Q: What does r2SCAN on r2SCAN+rVV10 geometries give for a surface Ta atom (bonded to 5 N, and to Cl of the adsorbate; 0.7 Å below the adsorbate-free surface's top heavy atom; one of 2 alike) beside intact adsorbed MoO2Cl2 on clean (100) facet of the cubic polymorph of TaN (distorted structure) (coverage 0.65 per nm²) (remark: the thin slab distorts; the surface is metastable, as it has a lower form)?
A: The ground-state partial charge on Ta from Bader analysis is 1.98 e and the q_Bader(Ta) with the core hole (hole charge included) is 1.49 e.

Q: What does r2SCAN+rVV10 give for one Ta atom on free-standing monolayer 1H-WS2 with a vacancy of one W and three of its S neighbours (cut from the upper face) (where it lands from below)?
A: The Ta Bader charge is 1.36 e, the Hirshfeld atomic spin moment, Ta is 0.08 Bohr magnetons, the net spin moment is 1 Bohr magnetons, the shortest Ta–S interatomic distance is 2.37 Å and the shortest Ta–W interatomic distance is 3.01 Å.

Task: estimate the rev-vdW-DF2 result for one Ta atom on a free-standing pristine TaS2 monolayer with the trigonal prismatic 1H structure (where it lands).
Answer: Ta Bader charge 1.22 e, Hirshfeld atomic spin moment, Ta 0.00 Bohr magnetons, net spin moment 0 Bohr magnetons, shortest Ta–S interatomic distance 2.27 Å and shortest Ta-Ta distance 2.93 Å

Task: estimate the r2SCAN on r2SCAN+rVV10 geometries result for a Ta atom (in Cl4Ta; bonded to 4 Cl, and to 2 O of the surface) of the adsorbed product of the step O-H* + TaCl5 → O-TaCl4* + HCl on low-cristobalite SiO2 (101) facet terminated by single silanols at 4.9/nm² (coverage 0.61 per nm²) (remark: the product may have lower forms).
Answer: ground-state partial charge on Ta from Bader analysis 2.66 e, q_Bader(Ta) with the core hole (hole charge included) 2.40 e and core-hole-induced increase in the adsorbate's Bader electron count (overestimates CT) 0.35

Q: What does r2SCAN+rVV10 give for one Ta atom on free-standing pristine monolayer 1T-ZrS2 (where it lands)?
A: The Ta Bader charge is 1.19 e, the Hirshfeld atomic spin moment, Ta is 0.39 Bohr magnetons, the net spin moment is 1 Bohr magnetons, the shortest Ta–S interatomic distance is 2.32 Å and the shortest Ta–Zr interatomic distance is 2.99 Å.

Task: estimate the r2SCAN on r2SCAN+rVV10 geometries result for a Ta atom (in C8H24N4Ta; bonded to 4 N, and to 2 Mo of the surface) of reacted Ta(NMe2)5 (split into C8H24N4Ta (on Mo) and C2H6N (on Mo)) on bare Mo(110) surface (coverage 0.89 per nm²) (remark: other products may be lower).
Answer: ground-state partial charge on Ta from Bader analysis 1.86 e, q_Bader(Ta) with the core hole (hole charge included) 1.32 e and core-hole-induced increase in the adsorbate's Bader electron count (overestimates CT) 1.25

Task: estimate the r2SCAN meta-GGA result for a Ta-for-Al substitution (TaAl) in cubic nickel monoaluminide (Pm-3m, #221).
Answer: net Bader charge of tantalum 1.14 e, magnetic moment on the Ta atom 0.0 Bohr magnetons, V_rel 7.0 Å^3, d_min(Ta-Ni) 2.50 Å and d_min(Ta-Al) 2.90 Å

Q: What does r2SCAN on r2SCAN+rVV10 geometries give for a Ta atom (in C10H28N5Ta; bonded to 5 N, and to O of the surface) of reacted Ta(NMe2)5 (split into C10H28N5Ta (on Ir and O) and 2 × H (on Ir)) on O-covered Ir(111) (0.25 ML, fcc sites, 2×2) (coverage 0.98 per nm²) (remark: other products may be lower)?
A: The ground-state partial charge on Ta from Bader analysis is 2.64 e, the q_Bader(Ta) with the core hole (hole charge included) is 2.30 e and the core-hole-induced increase in the adsorbate's Bader electron count (overestimates CT) is 0.84.

Q: What does r2SCAN meta-GGA give for Ta_Al at the (110) APB in cubic IrAl (Pm-3m, #221) (with a shift of 1/2[1-11], after sliding sideways from the ideal structure)?
A: The Q_Bader(Ta), site nearest the fault plane is 1.66 e, the nearest-neighbor distance of Ta on the site nearest the fault plane is 2.566 Å, the Bader charge on Ta in the bulk-like region far from the fault is 1.72 e, the dNN(Ta) far from the fault is 2.623 Å and the V_rel (far from the fault) is 8.2 Å^3.

Q: What does r2SCAN meta-GGA give for a Ta atom (bonded to 6 O at 1.86 to 2.14 Å; 3.6 Å into the amorphous Ta2O5 from the electrode's outer plane) in a stack of amorphous Ta2O5 layer between (001)-oriented TiN electrodes with an additional 5.2 oxygen atoms per square nanometre (remark: one small model of the interface)?
A: The Bader partial charge q of tantalum (ground state) is 3.03 e.

Q: What does r2SCAN on r2SCAN+rVV10 geometries give for a Ta atom (in Cl4Ta; bonded to 4 Cl, and to 2 Ru and 2 Al of the surface) of reacted TaCl5 (split into Cl4Ta (on Al and Ru) and Cl (on Al and Ru)) on bare RuAl(110) (coverage 1.00 per nm²) (remark: other products may be lower)?
A: The ground-state partial charge on Ta from Bader analysis is 1.88 e, the q_Bader(Ta) with the core hole (hole charge included) is 1.36 e and the core-hole-induced increase in the adsorbate's Bader electron count (overestimates CT) is 1.28.

Q: What does r2SCAN meta-GGA give for a Ta-for-Si substitution (TaSi) in orthorhombic titanium disilicide (Fddd, #70)?
A: The net Bader charge of tantalum is 0.39 e, the magnetic moment on the Ta atom is 0.0 Bohr magnetons, the V_rel is 8.4 Å^3, the d_min(Ta-Ti) is 2.62 Å and the d_min(Ta-Si) is 2.64 Å.

Q: What does r2SCAN meta-GGA give for an extra Ta atom in amorphous Ta4N (relaxed from the largest voids, mean over sites) (remark: a learned potential made the glass)?
A: The atoms-in-molecules (AIM) charge on Ta in its relaxed site is 0.32 e, the V_Bader(Ta) at the energy minimum is 16.9 Å^3, the Ta magnetic moment at the energy minimum is 0.0 Bohr magnetons and the dNN of Ta at its relaxed site is 2.32 Å.